{"formula": "gas-phase dissociation PH2(NEt2) → PH2 + NEt2", "xc": "CCSD(T)//ωB97X-D3(BJ)", "remark": "not checked against measurements", "bond dissociation energy at 0 K [eV]": 2.75}
{"formula": "the gas-phase dissociation P(SiH3) → P + SiH3", "xc": "ωB97M-V//ωB97X-D3(BJ)", "remark": "not checked against measurements", "bond dissociation energy at 0 K [eV]": 2.72}
{"formula": "gas-phase dissociation GeMe3(OiPr) → GeMe3 + OiPr", "xc": "PBE0-D3(BJ)//ωB97X-D3(BJ)", "remark": "not checked against measurements", "bond dissociation energy at 0 K [eV]": 3.87}
{"formula": "gas-phase dissociation RhCp(chd) → Rh(chd) + Cp", "case": "chd: 1,3-cyclohexadiene", "xc": "r2SCAN-D4//ωB97X-D3(BJ)", "remark": "not checked against measurements", "bond dissociation energy at 0 K [eV]": 4.52}
{"formula": "the gas-phase dissociation SiMe2(OSiMe3)2 → (CH3)3SiOSi(CH3)OSi(CH3)3 + CH3", "case": "parent molecule: octamethyltrisiloxane", "xc": "PBE0-D3(BJ)//ωB97X-D3(BJ)", "remark": "not checked against measurements", "bond dissociation energy at 0 K [eV]": 3.92}
{"formula": "dissociation of MoOCl4 into MoOCl3 and Cl in the gas phase", "xc": "B2GP-PLYP-D3(BJ)//ωB97X-D3(BJ)", "remark": "not checked against measurements", "bond dissociation energy at 0 K [eV]": 2.21}
{"formula": "scission of the bond to H in gaseous CF3CF=CHF yielding CF3CFCF", "case": "parent molecule: (Z)-1,2,3,3,3-pentafluoropropene", "xc": "B2GP-PLYP-D3(BJ)//ωB97X-D3(BJ)", "remark": "not checked against measurements", "bond dissociation energy at 0 K [eV]": 4.92}
{"formula": "the gas-phase dissociation GaMe(OtBu) → Ga(OtBu) + CH3", "xc": "PBE0-D3(BJ)//ωB97X-D3(BJ)", "remark": "not checked against measurements", "bond dissociation energy at 0 K [eV]": 0.95}
{"formula": "the gas-phase dissociation Fe(dmbd) → Fe + dmbd", "case": "dmbd: 2,3-dimethylbutadiene", "xc": "ωB97M-V//ωB97X-D3(BJ)", "remark": "not checked against measurements", "bond dissociation energy at 0 K [eV]": 0.66}
{"formula": "dissociation of AuI2 into AuI and I in the gas phase", "xc": "ωB97M-V//ωB97X-D3(BJ)", "remark": "not checked against measurements", "bond dissociation energy at 0 K [eV]": 1.62}
{"formula": "dissociation of BClBr2 into BClBr and Br in the gas phase", "xc": "r2SCAN-D4//ωB97X-D3(BJ)", "remark": "not checked against measurements", "bond dissociation energy at 0 K [eV]": 4.14}
{"formula": "dissociation of RuO3 into RuO2 and O in the gas phase", "xc": "B2GP-PLYP-D3(BJ)//ωB97X-D3(BJ)", "remark": "not checked against measurements", "bond dissociation energy at 0 K [eV]": 4.80}
{"formula": "dissociation of TaO2F into TaO2 and F in the gas phase", "xc": "r2SCAN-D4//ωB97X-D3(BJ)", "remark": "not checked against measurements", "bond dissociation energy at 0 K [eV]": 5.98}
{"formula": "gas-phase dissociation GaBr3(PMe3) → GaBr2(PMe3) + Br", "xc": "ωB97M-V//ωB97X-D3(BJ)", "remark": "not checked against measurements", "bond dissociation energy at 0 K [eV]": 3.78}
{"formula": "gas-phase dissociation Si(OH)(OEt)2 → Si(OH)(OEt) + OEt", "xc": "B2GP-PLYP-D3(BJ)//ωB97X-D3(BJ)", "remark": "not checked against measurements; a structure keeps a stray imaginary mode", "bond dissociation energy at 0 K [eV]": 2.85}
{"formula": "dissociation of WClBr into WBr and Cl in the gas phase", "xc": "r2SCAN-D4//ωB97X-D3(BJ)", "remark": "not checked against measurements; a ground state's spin is unsure", "bond dissociation energy at 0 K [eV]": 4.55}
{"formula": "the gas-phase dissociation SiMe2(iBu) → SiMe(iBu) + CH3", "xc": "PBE0-D3(BJ)//ωB97X-D3(BJ)", "remark": "not checked against measurements", "bond dissociation energy at 0 K [eV]": 2.81}
{"formula": "dissociation of SnF2(NH2)2 into SnF(NH2)2 and F in the gas phase", "xc": "B2GP-PLYP-D3(BJ)//ωB97X-D3(BJ)", "remark": "not checked against measurements", "bond dissociation energy at 0 K [eV]": 4.83}
{"formula": "gas-phase dissociation Ir(OMe)2 → Ir(OMe) + OCH3", "xc": "PBE0-D3(BJ)//ωB97X-D3(BJ)", "remark": "not checked against measurements; a ground state's spin is unsure", "bond dissociation energy at 0 K [eV]": 3.49}
{"formula": "gas-phase dissociation ZnMe(iPr) → ZnMe + iPr", "xc": "r2SCAN-D4//ωB97X-D3(BJ)", "remark": "not checked against measurements", "bond dissociation energy at 0 K [eV]": 2.41}
{"formula": "gas-phase dissociation Mo(cod)(CO) → Mo(cod) + CO", "case": "cod: 1,5-cyclooctadiene", "xc": "PBE0-D3(BJ)//ωB97X-D3(BJ)", "remark": "not checked against measurements", "bond dissociation energy at 0 K [eV]": 1.60}
{"formula": "gas-phase dissociation ZnEt(nBu) → Zn(nBu) + C2H5", "xc": "PBE0-D3(BJ)//ωB97X-D3(BJ)", "remark": "not checked against measurements", "bond dissociation energy at 0 K [eV]": 2.71}
{"formula": "dissociation of CH2FCHF2 into CH2FCF2 and H in the gas phase", "case": "parent molecule: 1,1,2-trifluoroethane", "xc": "ωB97M-V//ωB97X-D3(BJ)", "remark": "not checked against measurements", "bond dissociation energy at 0 K [eV]": 4.28}
{"formula": "the gas-phase dissociation BH2(OEt) → BH(OEt) + H", "xc": "CCSD(T)//ωB97X-D3(BJ)", "remark": "not checked against measurements", "bond dissociation energy at 0 K [eV]": 4.43}